First-principles data

compound  symmetry  case  theory  remark  result
fluorinated rutile GeO2(110), with 5.6 terminal F and 5.6 bridging F per nm²  -  recoil ejection of Ge from the surface, Ge kicked along the outward surface normal, bonded by 4 Ge-O and 2 Ge-F bonds, 1.96 Å beneath the topmost atom, 1.07 nm² supercell, T = 0 K  r2SCAN molecular dynamics  not checked against measurements; it passes close to another atom  recoil threshold E_th, Ge removed as GeF2 16.7 eV
oxygen vacancy with 2 incorporated hydrogen atoms near the interface of amorphous HfO2 on amorphous InGa3Zn2O8  -  distance from interface 1 into the amorphous InGa3Zn2O8: 0.7 Å  DFT-HSE06  one site in one model; the passivant doesn't stay bonded at the defect  net spin moment, q = +4 0.00 Bohr magnetons
elementary step Cu(acac)2* → Cu(acac)* + acac* on Al-terminated θ-CuAl2(001) with 2.7 C2H5 nm⁻² preadsorbed  -  1.83 nm² cell, acac: acetylacetonate  harmonic transition-state theory on r2SCAN+rVV10//rev-vdW-DF2  the same calculation in rev-vdW-DF2 missed its lab check on clean surfaces' barriers; the surface itself rearranges; it may split as it lands; the saddle has no imaginary mode on a rigid slab; an earlier saddle may be higher; may be too fast, as any rise to the separated fragments isn't counted  log10(k_1/s⁻¹), forward step, T = 200 °C 6.0; log10(k_1/s⁻¹), forward step, T = 300 °C 7.2
OH-terminated 4H-SiC(0001) (one OH per surface Si atom)  -  band of the bend of OH bonded to Si (7 modes per cell) at the reacting site before the step O-H* + Hf(NMe2)4 → O-Hf(NMe2)3* + HNMe2, 1.0 nm² per periodic cell  DFT-PBEsol  not checked against measurements; an idealized termination; rough, from few k-points  sum of the two in-plane components of the infrared intensity per cell 1200 km/mol
reaction intermediate of ScCl3 + BBr3 → ScBrCl2 + BBr2Cl (ligand exchange, gas phase)  -  off-pathway species, S = 0, with both reactant-side and product-side bonds  ωB97X-D3(BJ)  -  S − ΣS(free reactants) at 298 K, 1 bar -170.3 J/(mol K); length of the extra scandium-bromine bond connecting the two reaction partners 2.67 angstrom; Mayer bond index of the additional Sc–Br bond joining the two reactants 0.52; Hirshfeld charge of the first reactant fragment -0.05 e
amorphous InGaZnO4 with 6.9 OH/nm²  -  loss peak (mostly the O-H stretch of weakly hydrogen-bonded OH bonded to Ga) in the infrared difference spectrum (after less before, reacting groups only, field normal to the surface, 20 cm-1 line width) of the step O-H* + O-SiH2(NHtBu)* → (O)2SiH2* + tBuNH2 (earlier: SiH2(NHtBu)2 binds at O-H and loses NHtBu as tBuNH2), 1.2 nm² per periodic cell  r2SCAN+rVV10  such values missed their lab check in r2SCAN+rVV10; one small patch, and a learned potential made the glass; the product may have lower forms  harmonic vibrational frequency 3817 cm⁻¹
clean (10-10) face of GaN  -  reaction C3H8(g) → CH(CH3)2* + H* (dissociative adsorption; CH(CH3)2 goes to the Ga atom and H to the N atom) at two top atoms that face each other across a trough (bare Ga and bare N), in-plane supercell area 1.32 nm²  ωB97M-V//r2SCAN+rVV10  not checked against measurements  adsorption energy of the reactant before it reacts (negative values mean binding) -0.53 eV; energy of the product relative to the separated reactants -1.18 eV
AlN(10-10), with one OH on each top Al and one H on each top N, after adsorbing 6.5 HCl per nm²  -  0.93 nm² cell  r2SCAN+rVV10  a rebuilt layer, which a real surface needn't reach; the starting surface has a lower form  ⟨q_Bader⟩ after modification, surface Al coordinated by 1 added Cl 2.52 e
cleavage of one Cl atom from adsorbed SiCl4 to form SiCl3* and Cl* on the Sc/Si termination of ScSi(010) (axes chosen so that c < a < b)  -  -  rev-vdW-DF2  this method missed its lab check; it probably has a faster way to split; no saddle, as the path falls straight to the products; a reactant or product has no intact minimum  maximum energy along the proposed reaction path, relative to the gas-phase reactant -0.44 eV
α-cristobalite SiO2(101) surface with a single-silanol density of 4.9 nm⁻²  -  reaction O-Co(C5H5)* + N2H4 → O-Co(NHNH2)* + CpH (co-reactant's ligand exchange; following O-H* + CoCp2 → O-Co(C5H5)* + CpH; the grafted Co is bonded to one O and one OH of the surface), in-plane supercell area 1.63 nm²  ωB97M-V//r2SCAN+rVV10  r2SCAN+rVV10 missed its lab check on barriers; a lower path may exist; a spin crossing wasn't calculated; the reference surface isn't in its lowest form  E_a,fwd, largest local-minimum-to-saddle rise 2.31 eV; back-reaction barrier (largest minimum-to-saddle climb) 0.64 eV
a single Mo adatom on Cu(111) with a quarter monolayer of I  -  -  r2SCAN+rVV10 in VASP  not checked against measurements; the adatom is only metastable, as it can enter the surface; the adatom is metastable, as it's lower once it enters or rearranges the surface; it may sink or react before it hops; the added element's arrangement is assumed  adatom migration barrier for hopping in the most favourable direction 0.112 eV
subsurface interstitial Cl under the Ni-terminated δ-Ni2Si(100) surface  -  axes b < a < c, 1.9 Cl atoms/nm², most stable site 2.15 to 4.3 Å deep  rev-vdW-DF2  this method missed its lab check on pure metals; a whole plane shifted sideways, so it may depend on the slab's size; metastable, as a structure with a displaced host atom lies over 1 eV lower  ΔE relative to on-surface Cl 7.38 eV
Si0.5Ge0.5(100)-(2×1) with the dangling bond of every dimer atom saturated by one H  -  surface Si atom (bonded to 3 Ge, and to Zr of the adsorbate; 0.2 Å above the adsorbate-free surface's top heavy atom) beside the adsorbed product of the step Si-H* + ZrCp(NMe2)3 → Si-Zr(C5H5)(NMe2)2* + HNMe2, adsorbed at an areal density of 0.82/nm²  r2SCAN on r2SCAN+rVV10 geometries  one random arrangement of the alloy; the product may have lower forms  ground-state QTAIM charge of Si -0.01 e; final-state Bader charge of Si, including the core-hole charge -0.72 e
amorphous In-Ga-Zn oxide (In:Ga:Zn = 3:1:2)  -  O atom (bonded to 1 In, 1 Ga and 1 Zn; 3.62 Å from the defect) at an O vacancy (charge +2; the missing O was bonded to 2 In and 1 Zn; nearest metals Zn at 2.2 Å, In at 2.3 Å, In at 2.4 Å, Zn at 2.7 Å and In at 3.0 Å)  HSE06 on r2SCAN geometries  such values missed their lab check; a learned potential made the glass; includes a lasting rearrangement of the glass  ¹⁷O C_Q 5.42 MHz
interstitial Cu near the interface of SiO2 on Si3N4  -  0.5 Å into the amorphous SiO2 from interface 2, bonded to 2 N + 2 O at charge +2, bonded to 1 N + 1 O + 2 Si at charge -1  DFT-r2SCAN  one site in one model; its depth differs with its charge; the same calculation in HSE06 missed its lab check  effective correlation energy U for defect charge q = +1 2.72 eV
complexation equilibrium [Cu(H2O)4]⁺ + C6H8N3O2⁻ ⇄ [Cu(C6H8N3O2)(H2O)] + 3 H2O in water  -  ligand, in any protonation state: L-histidinate  r2SCAN-D4/SMD//B3LYP-D4 with 12 explicit outer waters  the same calculation in ωB97M-V/SMD missed its lab check; the method's mean absolute error on like measurements is 2.9 log units  log₁₀ K_bind (25 °C) 10.9
reaction Ru(CH2CHCHCH2)(PhEt)* → Ru(CH2CHCHCH)(PhEt)* + H* on Ru(10-11)  -  PhEt: ethylbenzene  rev-vdW-DF2  this method missed its lab check; an adsorbate's ring lies on the surface, and has nearly left its metal  E_a from the adsorbed reactant 0.34 eV
amorphous In-Ga-O with In:Ga = 2:1  -  O atom (bonded to 3 In and 1 Ga; 3.39 Å from the defect) at an O vacancy holding one H (charge +1; as H on metal; the missing O was bonded to 1 In and 2 Ga; nearest metals In at 1.6 Å, Ga at 1.9 Å, Ga at 3.2 Å, In at 3.2 Å and Ga at 3.3 Å)  DFT-r2SCAN  such values missed their lab check; a learned potential made the glass; includes a lasting rearrangement of the glass  ¹⁷O C_Q 2.24 MHz; asymmetry parameter η of the electric field gradient tensor 0.52
the aqueous cleavage of the Si-O bond of Si(OSiH3)2(OH)-OH (a cluster model of SiO2) by H2F3⁻  -  3 further explicit waters, etchant at 1 mol/L, associative path  ωB97M-V/SMD//B3LYP-D4  this method missed its lab check  ΔE‡_elec(gas) contribution to ΔG‡ (25 °C) -89.8 kJ/mol; continuum solvation contribution to ΔG‡ at 25 °C 62.7 kJ/mol; zero-point correction to the Gibbs free energy barrier at 25 °C 13.6 kJ/mol; thermal enthalpy correction to ΔG‡ (excluding ZPE) at 25 °C -1.5 kJ/mol; −TΔS‡ at 25 °C 61.3 kJ/mol
boron substituting for zinc at the 180-degree domain wall on (21-30) in wurtzite ZnO  -  an IDB* broken by a kink at every 2.5 cells, which steps forward by shifting these kinks along, carrying one defect of charge +1 on every 89 Å² of wall  r2SCAN+rVV10  -  distance from B to its nearest bonded neighbor at the lowest-energy domain-wall site 1.51 angstrom; AIM charge of B (Bader partitioning) at its optimal site at the domain wall 2.42 e; shortest B bond length in the preferred domain 1.52 angstrom; Q_B(B), lower-energy domain 2.41 e
gas-phase dissociative electron attachment e⁻ + Cu(hfac)2 → Cu(hfac) + hfac⁻  -  hfac: hexafluoroacetylacetonato  PBE0-D3(BJ)//ωB97X-D3(BJ)  not checked against measurements  thermochemical reaction threshold ΔE(0 K) -0.66 eV
amorphous In-Zn oxide (In:Zn = 1:5)  -  O atom (of those within 4 Å) whose 1s level changes most at an O vacancy (charge 0)  LAK with a full core hole on r2SCAN geometries  such values missed their lab check; a learned potential made the glass; some sites may ionize in a larger cell; some sites include a lasting rearrangement of the glass  centre of gravity of the oxygen K-edge absorption spectrum over 528–548 eV, with 1 eV broadening and calibration to the measured peak of ZnO, averaged across 24 sites 538.43 eV; lowest O K-edge XAS centroid among 24 sites (528–548 eV window, 1 eV broadening, aligned to the experimental peak of ZnO) 538.09 eV; highest O K-edge XAS centroid among 24 sites (528–548 eV window, 1 eV broadening, aligned to the experimental peak of ZnO) 538.92 eV; dispersion (1 s.d.) of oxygen K-edge X-ray absorption centroids across 24 sites 0.22 eV; spectral centroid E_c of the O K-edge absorption over 528–548 eV at 1 eV broadening, calibrated using the measured ZnO peak and averaged over the 9 sites with 1 In + 3 Zn coordination 538.42 eV; spectral center of mass of the oxygen K-edge XAS within 528–548 eV, after 1 eV broadening and alignment to the measured ZnO peak, mean over the 8 oxygen sites 4-fold coordinated by zinc 538.49 eV
wurtzite ZnS with Cd on 16.7% of the cation sites  -  stress-free, one quasi-random Zn40Cd8S48 cell, single domain  DFT-HSE06  not checked against measurements  elastic constant C11 114 GPa; elastic constant C12 55 GPa; elastic constant C13 43 GPa; elastic constant C33 132 GPa; elastic constant C44 26 GPa
ordered PbZr0.5Ti0.5O3  R3m  Pd_Pb, site 3a, first coordination shell 9 × O, average site–O distance 2.77 Å  DFT-HSE06  a lower state may be missing; less sure for a partly filled d or f shell; a charge may not be stable; the host's gap is unsure  (+2/+1) charge transition level above the VBM 0.54 eV; (+2/+1) charge transition level below the CBM 3.38 eV; (+1/0) charge transition level above the VBM 0.58 eV; (+1/0) charge transition level below the CBM 3.34 eV
CH2 adsorbed on (100)-oriented, Co/Si-terminated CoSi after prior adsorption of 6.8 CH3 per nm²  -  slab cell with a surface area of 1.17 nm²  rev-vdW-DF2  the layer rearranges into a higher form than its reference, and a lower one may exist  net atoms-in-molecules (AIM) charge of the adsorbate -0.92 e; ΔWF on adsorption 0.22 eV; maximum harmonic vibrational wavenumber of the adsorbate 3031 cm⁻¹
bare GaAs(111)A(2×2) slab  -  reaction AsH2C(CH3)3(g) → AsHC(CH3)3* + H* (dissociative adsorption; AsHC(CH3)3 goes to the Ga atom and H to the As atom) at two bonded surface atoms (bare Ga and bare As), in-plane supercell area 1.66 nm²  ωB97M-V//r2SCAN+rVV10  not checked against measurements  adsorption energy of the reactant before it reacts (negative values mean binding) -0.76 eV; energy of the product relative to the separated reactants -0.62 eV
Si(111) fully capped with H on top Si sites, 5.2 nm⁻² of which have been exchanged for F  -  one impact of a neutral 50 eV Ar atom, incidence along the surface normal, impact parameter 1.28 Å with respect to F at height 1.6 Å and 1.25 Å with respect to Si at depth 0.1 Å, surface temperature 0 K, depth counted downward from the top host atom  r2SCAN molecular dynamics  one trajectory, not a mean  nearest-neighbor distance of the projectile at t = 27.3 fs 2.03 angstrom; nearest-neighbor distance of the projectile at t = 32.3 fs 2.14 angstrom; nearest-neighbor distance of the projectile at t = 60.4 fs 1.64 angstrom; nearest-neighbor distance of the projectile at t = 130.7 fs 2.87 angstrom; nearest-neighbor distance of the projectile at t = 351.2 fs 3.10 angstrom; nearest-neighbor distance of the projectile at t = 553.8 fs 2.73 angstrom
polar orthorhombic (Pca21) HfO2 with Tm on 6.25% of the cation sites and compensating vacancies on 1.56% of the O sites  -  stress-free, one quasi-random Hf30Tm2O63 cell, single domain, axis 1 the long one and 3 along the polarization as counted from fluorite  DFT-HSE06  not checked against measurements  piezoelectric constant e33 -1.18 C/m²; piezoelectric constant e31 -1.60 C/m²; piezoelectric constant e32 -1.32 C/m²; piezoelectric constant e15 -0.26 C/m²; piezoelectric constant e24 0.51 C/m²
the gas-phase ligand exchange NbH3Cp2 + AlH3 → NbH4Cp + AlH2Cp  -  -  ωB97X-D3(BJ)  -  distance between the Nb and C atoms of the reacting bond in the first reactant 2.37 angstrom; Nb-C Mayer BO (reacting bond, reactant 1) 2.02; Nb Hirshfeld charge (first reactant) 0.41 e; separation between the Al and H atoms of the second reactant's reacting bond 1.59 angstrom; BO_Mayer(Al–H) of the reacting bond in reactant 2 0.95; Hirshfeld atomic charge q(Al) in the second reactant 0.49 e
gaseous PtCl2(CO)2  -  name: dicarbonyldichloroplatinum  G0W0@ωB97X-D3(BJ)//ωB97X-D3(BJ)  not checked against measurements  ionisation energy of occupied level 13, counted from the highest, degenerate levels grouped 21.0 eV; ionisation energy of occupied level 14, counted from the highest, degenerate levels grouped 24.2 eV; ionisation energy of occupied level 15, counted from the highest, degenerate levels grouped 37.0 eV
B4 ZnO  -  Re_Zn, charge +3, spin 1, about C3v symmetry, nucleus: O with 4 Zn at 1.93 to 1.99 Å, 3.99 Å from the atom with the most spin, mean of 6 alike  DFT-HSE06  -  ¹⁷O HFC principal value A_ii (lowest in magnitude) -0.91 MHz; ¹⁷O A-tensor eigenvalue of intermediate magnitude -0.99 MHz; largest-magnitude principal value of the ¹⁷O hyperfine tensor -1.89 MHz; core-polarization contribution to the ¹⁷O isotropic hyperfine coupling constant 0.15 MHz
corundum (Al2O3)  -  Se_O, net charge +4, off-centre Se in the optimised geometry, akin to an interstitial with an adjacent vacancy  DFT-HSE06  -  Se–O distance for the 2 nearest O atoms among the neighbors of Se and of its initial site 1.75 angstrom; Se–O stretching force constant for the 2 nearest O atoms among the neighbors of Se and of its initial site 23.5 eV/Å²; minimum selenium–aluminum separation within the combined coordination environment of Se and its starting site 2.48 angstrom; Se–Al stretching force constant for the nearest Al among the neighbors of Se and of its initial site 4.5 eV/Å²; interatomic distance from Se to its 2nd nearest Al among the neighbours of Se and of its original site 2.83 angstrom; k_stretch(Se–Al) for the 2nd nearest Al neighbouring Se or its starting site 2.8 eV/Å²